[DFT (r2SCAN)] Rh self-diffusion along the coincidence interface of Rh(111) with Al-terminated α-Al2O3(0001), commensurate 3:1 interface supercell, rotated 30°, Al2O3 strained -2.2%/-2.2% (remark: this method missed its lab check; an idealized interface; the cell's two interfaces act on each other across the thin layer): vacancy migration barrier along [-101] (Rh vacancy) = 1.61 eV, vacancy migration barrier along [1-21] (Rh vacancy) = 1.61 eV, Em(Rh_i) along [-101], self-interstitial = 1.45 eV, Em(Rh_i) along [1-21], self-interstitial = 1.45 eV
[RPBE + Boltzmann transport] delta-Al3Pd2 (remark: the same calculation in r2SCAN missed its lab check): electron mean free path λ along a at 295 K, from the ρλ product and the phonon-limited resistivity = 19.7 nm, phonon-limited electron mean free path at 295 K along the c axis, calculated as ρλ divided by the phonon-limited resistivity = 21.1 nm, a-axis electron mean free path at 295 K (current-weighted average) = 21.3 nm, current-weighted average electronic mean free path in the c direction at 295 K = 23.1 nm
[a collision-limit estimate on ωB97M-V//PBE0-D3(BJ)] gas-phase reaction TiCl3(OEt) → TiCl2(OEt) + Cl (remark: not checked against measurements): log10(k∞,max/s⁻¹) at 200 °C = -23.5, log10(k∞,max/s⁻¹) at 300 °C = -16.4, log10(k∞,max/s⁻¹) at 400 °C = -11.4
[r²SCAN-D4/SMD//B3LYP-D4] aqueous cleavage of the Si-As bond of SiH2(OH)-AsH2 (a cluster model of arsenic-doped silicon) by OH⁻, 1 M etchant, 3 more waters treated explicitly, associative channel (remark: this method missed its lab check; the change with temperature is unreliable): lg(k/s⁻¹) per bond from Eyring theory at 80 °C and c(etchant) = 1 mol/L = 4.7
[r²SCAN+rVV10] atomic O adsorbed on amorphous HfO2 with 6.7 F per nm², coverage 0.84 per nm² (remark: one small patch, and a learned potential made the glass; the surface is metastable, as it has a lower form; a bond of the surface opens): surface preparation energy (distortion to the adsorption geometry) = 1.64 eV, interaction energy between the distorted adsorbate and distorted surface = -4.11 eV, adsorption energy contribution from nonlocal vdW correlation = -0.10 eV, ΔZPE of adsorption = 0.09 eV, maximum harmonic frequency of the adsorbate = 927 1/cm
[RPBE//rev-vdW-DF2] Br4MoO (P-1, no. 2) (remark: has imaginary modes; on a k-mesh that can miss the band edges): theoretical band gap = 0.8 eV
[DFT (r2SCAN)] InGaZnO4 in the amorphous phase, O atom (bonded to 1 Ga and 2 Zn; to 2 Ga and 2 Zn without the defect; 1.91 Å from the defect) at an O vacancy (charge +2; the missing O was bonded to 1 In, 1 Ga and 2 Zn; nearest metals Zn at 1.9 Å, Ga at 2.1 Å, Zn at 2.5 Å, In at 3.0 Å and Ga at 3.1 Å) (remark: not checked against measurements; a learned potential made the glass; without the cell's charged background, about 0.2 eV higher per unit of positive charge; with the core hole its sign may differ): initial-state contribution to the O 1s binding energy shift from the average over O atoms in the defect-free film = -0.24 eV, change in the atom's initial-state O 1s binding energy on introducing the defect = -0.07 eV
[r²SCAN + Landauer transport] the (31-41) twin boundary in WC-type WC (remark: this method missed its lab check on pure metals' clean boundaries): specific resistance (resistance × area) = 7.92 fΩ m², 1 − T̄ (T̄ = mean electron transmission probability) = 68.3 %, Landauer G/A = 0.08623 ×10¹⁵ S/m²
[DFT (r2SCAN)] rhombohedral lanthanum aluminate (R-3c, no. 167), H_i–Va_O complex, charge +1, C2 symmetry, atom: the defect's H, with 2 Al and 2 La as neighbours (remark: the H fills the vacancy): maximum eigenvalue of the atom's 3×3 on-site Hessian block (all other atoms frozen) = 4.90 eV/Å², on-site force constant along the intermediate principal axis (all other atoms fixed) = 3.63 eV/Å², minimum principal value of the onsite force-constant tensor Φii (all other atoms clamped) = 3.27 eV/Å², EZP(H) − EZP(D) in the harmonic approximation = 55 meV
[r²SCAN-D4/SMD//B3LYP-D4] Si-C bond breaking by HF in the water-solvated SiF3-CH3 cluster model of a low-permittivity organosilicate, 1 M etchant, 6 more waters treated explicitly, associative channel (remark: this method missed its lab check): free energy of activation ΔG_act (25 °C, max. rise from reactants or any prior minimum) = 128.7 kJ mol⁻¹, lg(k/s⁻¹) per bond from Eyring theory at 25 °C and c(etchant) = 1 mol/L = -9.8
[DFT (PBEsol)] LaPd3S4 (Pm-3n, no. 223), after r2SCAN structural relaxation: mean Fermi velocity vF = 3.41 ×10⁵ m/s
[HSE06 (partly with r²SCAN force constants) + T-matrix and Boltzmann transport] zinc-blende ZnSe (F-43m), B on Zn's site, charge +1, no free-carrier scattering, 1e20 defects/cm³, 300 K, relaxation-time approximation (remark: the same calculation in r2SCAN missed its lab check on dopants that give free carriers; the defect's scattering is probably a little low): phonon frequency at 50% cumulative lattice thermal conductivity = 1.2 THz, phonon MFP at 50% thermal conductivity accumulation = 130 nm
[HSE06 on r²SCAN geometries] amorphous oxide of In and Zn in the atomic ratio 1:5, In atom (neighbours O at 2.08, 2.09, 2.13, 2.14 and 2.18 Å; nearest metal Zn at 2.85 Å; 5.18 Å from the defect) at an O vacancy holding one H (charge 0; as H on metal; the missing O was bonded to 2 In and 1 Zn; nearest metals In at 2.3 Å, Zn at 2.5 Å, Zn at 2.6 Å, In at 2.7 Å and In at 2.8 Å) (remark: a learned potential made the glass; the structure isn't a minimum in HSE06; this form is never the stable one in HSE06): s-orbital spin population in the atom's PAW sphere = 0.003 electrons, atomic p spin population (PAW sphere) = 0.003 electrons, local d spin magnetization in the PAW sphere = 0.001 electrons
[ωB97X-D3(BJ)] gaseous FeCpCl(CO)2⁻, doublet, anion of: dicarbonylchloro(cyclopentadienyl)iron: shortest center-to-ligand Fe-C distance = 1.771 angstrom, longest Fe(center)–C(ligand) distance = 2.215 angstrom, internuclear separation R(Fe–Cl) = 2.671 angstrom, ∠C–Fe–C = 94 deg, C–Fe–Cl angle = 88 deg, C–Fe–Cp(centroid) angle = 129 deg
[LAK on r²SCAN geometries] a-InGaZnO (In:Ga:Zn = 3:1:1), O atom (bonded to 3 In and 1 Ga; 3.04 Å from the defect) at interstitial H (charge +1; as a hydroxyl; nearest metals In at 2.6 Å, In at 2.6 Å, In at 2.8 Å, In at 2.9 Å and In at 3.1 Å) (remark: such values missed their lab check; a learned potential made the glass): ¹⁷O quadrupole coupling constant (C_Q) = 2.58 MHz
[DFT (r2SCAN)] Ti2CN (I41/amd), Co migration by the vacancy mechanism, an ordered alloy, on Ti's site, paired with a vacancy of Ti (remark: this method missed its lab check; diffusion in real samples may be far faster): Ea for diffusion, equilibrium cv, vs. bulk Ti = 9.17 eV
[PBE0-D3(BJ)//ωB97X-D3(BJ)] entrance complex for the TaF4 + CH3F abstraction channel of the gas-phase TaF5 + CH3 reaction, doublet spin state (remark: not checked against measurements; strong spin-orbit coupling is left out): enthalpy relative to the separated reactants at 298 K = -24.5 kJ mol⁻¹
[LAK on r²SCAN geometries] amorphous In-Ga-Zn oxide (In:Ga:Zn = 2:1:1), O atom (bonded to 1 In, 1 Ga and 2 Zn; 3.40 Å from the defect) at an O vacancy (charge 0; the missing O was bonded to 1 In, 1 Ga and 1 Zn; nearest metals Zn at 1.5 Å, Ga at 1.7 Å, In at 2.1 Å, Ga at 2.9 Å and Zn at 3.5 Å) (remark: such values missed their lab check; a learned potential made the glass): ¹⁷O quadrupole coupling constant (C_Q) = -2.18 MHz
[r²SCAN on HSE06 geometries] α-quartz silica (P3_221, no. 154), Ga_Si–C_O complex, charge -1, spin 1, about C1 symmetry, nucleus: O with 1 Si at 1.57 Å and 1 Ga at 1.82 Å, 2.97 Å from the atom with the most spin: ¹⁷O NQCC = -4.11 MHz, local spin population from Voronoi analysis = 0.024 electrons
[DFT (r2SCAN)] magnesium aluminate spinel (Fd-3m, no. 227), Hf_Al center: number of unpaired electrons per defect of charge +1 = 0.0, number of unpaired electrons per defect of charge 0 = 1
[hybrid DFT (HSE06)] extra H atom at an interstitial site near the amorphous HfO2/amorphous InGaZnO4 interface, distance to interface 1 = 6.8 Å, in a-InGaZnO4, CN(O) = 1 at q = +1, CN(O) = 1 at q = -1 (remark: one site in one model; one charge is only metastable; the glass itself may hold the carrier; the H stays a proton, with its electrons on the stack's own atoms; this method missed its lab check): (+1/-1) charge transition level above the a-InGaZnO4 VBM = 3.33 eV, energy from the +1/-1 transition level up to the amorphous InGaZnO4 CBM = -0.70 eV, (+1/-1) charge transition level above the a-HfO2 VBM = 3.10 eV, energy from the +1/-1 transition level up to the amorphous HfO2 CBM = 2.46 eV
[rev-vdW-DF2//r²SCAN+rVV10] clean (111) facet of Cu, reaction MeSH → CH3S* + H* (by C-H scission; MeSH = methanethiol), cell footprint 0.88 nm² (remark: r2SCAN+rVV10 missed its lab check on barriers): transition-state energy relative to the adsorbed state = 1.49 eV, energy of the transition state with respect to the separated reactants = 0.81 eV
[RPBE//r²SCAN+rVV10] α-AlF3(01-12) at its fivefold site, reaction Al(NH2)2* + F* + NH3(g) → Al(NH2)3* + HF(g) at a top Al atom (originally bonded to 5 F), 1.92 nm² cell (remark: not checked against measurements; a state may be metastable): reaction energy for uptake of the ligand = 1.67 eV
[rev-vdW-DF2] an adlayer of CH3C on Si-terminated hexagonal MoSi2(10-11), 1.07 nm² cell: surface work function at 5.6 adsorbates/nm² = 4.10 eV, average net Bader charge on each adsorbate at 5.6 nm^-2 = -1.70 e, surface work function at 6.6 adsorbates/nm² = 4.04 eV, average net Bader charge on each adsorbate at 6.6 nm^-2 = -1.70 e
[BEEF-vdW on rescaled rev-vdW-DF2 geometries] Ta in place of one Si atom 2.7 Å below the Si-terminated IrSi(011) surface, axes b < a < c (remark: the same calculation in rev-vdW-DF2 missed its lab check on pure metals; a whole plane shifted sideways, so it may depend on the slab's size): substitutional energy of Ta at the Si site (μ_Ta and μ_Si from the pure solids) = 0.63 eV
[HSE06-D3(BJ)//r²SCAN+rVV10] amorphous Al2O3 with 7.2 OH per nm², reaction OH* + Hthd → thd* + H2O (Hthd = 2,2,6,6-tetramethyl-3,5-heptanedione (enol)), 2.22 nm² cell (remark: r2SCAN+rVV10 missed its lab check on barriers; one patch of a glass that a learned potential made; the slab has a lower form): transition-state energy relative to the adsorbed state = 0.56 eV, energy of the transition state with respect to the separated reactants = -0.90 eV
[DD-r²SCAN] diamond cubic silicon (Fd-3m, no. 227), C_Si–As_Si complex, lowest formation energy configuration for each q (remark: the pair may not be bound): relaxation volume in charge state 0 = -15.7 Å^3, slope of the defect formation energy versus biaxial strain in the (001) plane (tensile positive) for charge state 0 = 123 meV/%, strain derivative of the defect formation energy for uniaxial stress along [110] (tensile strain positive), charge state 0, minimum over defect orientations = 0 meV/%, highest slope of formation energy vs. tensile strain among defect orientations, uniaxial stress along [110], charge 0 = 115 meV/%
[ωB97M-V//ωB97X-D3(BJ)] the gas-phase ligand exchange TiF4 + SiH3N(CH3)2 → Ti(N(CH3)2)F3 + SiH3F (remark: not checked against measurements): enthalpy change of the reaction at 298 K = -6.2 kJ mol⁻¹, reaction Gibbs energy ΔrG at 100 °C and 1 bar = -8.6 kJ mol⁻¹, reaction Gibbs energy ΔrG at 200 °C and 1 bar = -8.7 kJ mol⁻¹, reaction Gibbs energy ΔrG at 300 °C and 1 bar = -8.8 kJ mol⁻¹, reaction Gibbs energy ΔrG at 400 °C and 1 bar = -8.9 kJ mol⁻¹
[r²SCAN + Boltzmann transport with a constant mean free path] Rh3Si2Y (Imma, no. 74), r2SCAN-relaxed structure, c < a < b (remark: not checked against measurements): orbital magnetoresistance with the field perpendicular to the current (three-axis average, field × mean free path = 100 T nm) = 2.2 %, orbital magnetoresistance with the field perpendicular to the current (three-axis average, field × mean free path = 1000 T nm) = 70 %, orbital LMR at B × MFP = 100 T nm (mean of three axes) = 0.81 %, orbital LMR at B × MFP = 1000 T nm (mean of three axes) = 14 %
[r²SCAN+rVV10//rev-vdW-DF2] the reaction CH3I* → CH3* + I* on Si-terminated MnP-type RhSi(011) (axes b < a < c) (remark: the same calculation in rev-vdW-DF2 missed its lab check): activation energy from the adsorbed reactant = 0.56 eV, transition-state energy referenced to the vapor-phase reactant = -0.17 eV
[DFT (r2SCAN)] amorphous oxide of In and Zn in the atomic ratio 1:2, In atom (bonded to 6 O; 2.62 Å from the defect) at interstitial H (charge -1; as H on metal; nearest metals Zn at 1.5 Å, In at 2.2 Å, Zn at 2.5 Å, In at 2.6 Å and Zn at 2.8 Å) (remark: not checked against measurements; a learned potential made the glass; usually not the lowest form at this charge; includes a lasting rearrangement of the glass; without the cell's charged background, about 0.2 eV higher per unit of positive charge; with the core hole its sign may differ): initial-state contribution to the In 1s binding energy shift from the average over In atoms in the defect-free film = 0.14 eV, change in the atom's initial-state In 1s binding energy on introducing the defect = 0.10 eV
[PBE0-D3(BJ)//ωB97M-V] gas-phase reaction MoOCl4 + NH3 → MoOCl3(NH2) + HCl (remark: not checked against measurements; the barrier from the reactants' complex may be much higher): enthalpy of activation, ΔH‡, at T = 298 K for a single step, with separated reactants as the zero of enthalpy = 56.2 kJ mol⁻¹